First-principles data

1. Ga3AlS4 (C2, No. 5): r2SCAN volume 21.1 Å³/atom
2. InPt6Sc (P4/mmm, No. 123): r2SCAN density of states within about 0.2 eV of the Fermi level 0.643 states/eV per atom
3. Sr3Na3P2Sb (P-62m, No. 189): PET-OMAD-S (machine-learned potential) formation energy -0.81 eV/atom
4. Cr3VB2 (Fmm2, No. 42), +0.8% [001] uniaxial strain: LDA density of states within about 0.2 eV of the Fermi level 0.823 states/eV per atom, energy relative to the unstrained cell 0.845 meV/atom, uniaxial stress, positive in tension 3.642 GPa
5. AlGaLi2Se4 (I-42m, No. 121): r2SCAN (remark: doubtful) hole mass (harmonic mean over directions) 1.097 m_e
6. Ni2Ir3Co3Si4 (I-42m, No. 121): HSEsol density of states within about 0.4 eV of the Fermi level 0.426 states/eV per atom, shear modulus (Hill average) 75.97 GPa, Young's modulus (Hill average) 205.7 GPa, highest zone-centre vibration of the computed cell 438.9 cm⁻¹, Poisson's ratio (Hill average) 0.354, longitudinal speed of sound in a polycrystal 5.606 km/s
7. Ru3Ta (P6_3/mmc, No. 194): r2SCAN (remark: without LO-TO splitting) highest zone-center phonon 232 cm-1
8. Mg5Sr (F-43m, No. 216): r2SCAN volume 27.3 Å³/atom
9. CsYIn2I4Br2 (P1): LDA hole mass (harmonic mean over directions) 0.769 m_e, energy of mixing from CsYIn2Br6 and CsYIn2I6 in the R3 structure -2.581 meV/atom
10. Ta2BaSe6 (P-31m, No. 162): PBEsol elastic constant C11 70.48 GPa, elastic constant C12 53.77 GPa, elastic constant C13 21.30 GPa, elastic constant C33 34.28 GPa, elastic constant C44 7.78 GPa
11. ZnMgY4 (P4/mmm, No. 123): SevenNet-0 (machine-learned potential) lowest optical phonon at the zone centre (negative if imaginary) 40.07 cm⁻¹
12. In5Sr (F-43m, No. 216): PBEsol (remark: doubtful) electron-phonon coupling constant λ 1.801, electrons' mean free path at 300 K 2.493 nm
13. Ga4NP2Bi (Pmm2, No. 25): N12 formation energy -0.06 eV/atom
14. MnHfSc2 (P4/mmm, No. 123): WC density of states within about 0.2 eV of the Fermi level 1.636 states/eV per atom, mean Fermi velocity 2.085 10⁵ m/s, spin polarisation near the Fermi level -36.92 %, largest spin moment on one atom 1.702 μB
15. In2CuAgTe4 (I-4, No. 82), at 4 GPa: PBEsol (remark: without LO-TO splitting) highest zone-center phonon 202 cm-1
16. L10 PtV, -1% [001] uniaxial strain: PBEsol density of states within about 0.2 eV of the Fermi level 0.710 states/eV per atom, mean Fermi velocity 4.440 10⁵ m/s, energy relative to the unstrained cell 1.867 meV/atom, uniaxial stress, positive in tension -3.883 GPa
17. BaSiTe3 (P-1, No. 2): MACE-MPA-0 (machine-learned potential) formation energy -0.76 eV/atom
18. BiPbAu (P3m1, No. 156): PBEsol lowest optical phonon at the zone centre (negative if imaginary) 72.11 cm⁻¹
19. AlGaBSbP2 (C2, No. 5): LDA volume 19.0 Å³/atom
20. HgPtNbLi (F-43m, No. 216): LDA hole mass (harmonic mean over directions) 0.257 m_e, shear modulus (Hill average) 58.56 GPa, Young's modulus (Hill average) 158.1 GPa, elastic constant C11 209.4 GPa, elastic constant C12 158.0 GPa
21. AuBiO2 (C2/m): PBEsol shear modulus (Hill average) 17.32 GPa, Young's modulus (Hill average) 47.84 GPa, Poisson's ratio (Hill average) 0.381, longitudinal speed of sound in a polycrystal 2.964 km/s, transverse speed of sound in a polycrystal 1.299 km/s, elastic Debye temperature 167.5 K
22. Mg3PdGa2Al3 (P-62m): r2SCAN resistivity from phonons at 300 K (in the basal plane) 13.29 μΩ cm, resistivity from phonons at 300 K (along c) 10.31 μΩ cm, electron-phonon coupling constant λ 0.468, electrons' mean free path at 300 K 9.737 nm
23. Al2BP3 (I-4m2): r2SCAN lowest optical phonon at the zone centre (negative if imaginary) 135.7 cm⁻¹, mean lattice thermal conductivity at 300 K 50.32 W/(m K), lattice thermal conductivity across the c axis at 300 K 54.40 W/(m K), mean lattice thermal conductivity at 300 K with a single isotope of each element 50.76 W/(m K)
24. In6Ir (P4/mmm, No. 123), (110)-plane biaxial strain: +1.5%: r2SCAN lattice constant a 4.580 Å, lattice constant c 8.116 Å, density 8.601 g/cm³, mean distance to the nearest neighbour 2.887 Å, shortest distance from Ir to its first shell of neighbours 2.768 Å, longest distance from Ir to its first shell of neighbours 2.768 Å